DFT results

Cd on the Sn site (Cd_Sn) in SnTa₃ [Pm-3n] (dopant: Cd, 25%) was studied in HSE06, where its DOS within ~0.4 eV of EF equals 0.894 states/eV per atom. RuTiBa₂O₆ [P4/mmm] was studied in r²SCAN+D3(BJ)-ATM, where its DOS within ~0.4 eV of EF equals 0.173 states/eV per atom, its spin polarisation of the electronic states near the Fermi level equals -50.75 % and its highest spin moment of any atom equals 1.116 μB. Zr₂HfCo₆Si₆ [I4/mmm] was studied in SCAN+rVV10, where its DOS within ~0.4 eV of EF equals 0.464 states/eV per atom. Within PBEsol, Au on the Ni site (Au_Ni) in Ni₄CoHf [F-43m] (site fraction 1/16) is found to have a DOS within ~0.4 eV of EF of 1.235 states/eV per atom, a spin polarisation of the electronic states near the Fermi level of -48.00 %, a total magnetic moment per cell of 8.247 μB and a highest spin moment of any atom of 1.547 μB. Within PBEsol, PdPt₂Y [P4/mmm] is found to have a DOS within ~0.4 eV of EF of 0.672 states/eV per atom. Within PBEsol, Hf₅Sb₃ [Fmmm] is found to have a DOS within ~0.4 eV of EF of 0.476 states/eV per atom. Within PBEsol, Zr on the Ta site (Zr_Ta) (3-fold site) in MoNbTa₂C₃ [R3m] (site fraction 1/8) is found to have a DOS within ~0.4 eV of EF of 0.422 states/eV per atom. Within r2SCAN, Ag on the Pt site (Ag_Pt) in PtCoFe₆ [I4/mmm] (site fraction 1/4) is found to have a DOS within ~0.4 eV of EF of 0.466 states/eV per atom, a spin polarisation of the electronic states near the Fermi level of -44.42 %, a total magnetic moment per cell of 75.29 μB and a highest spin moment of any atom of 2.922 μB.